## O atom adsorbed on bare GaSb(110), coverage of 0.63 nm⁻²
r2SCAN+rVV10 results
shortest O-Sb bond length between adsorbate and surface: 1.98 Å
shortest O-Ga bond length between adsorbate and surface: 1.79 Å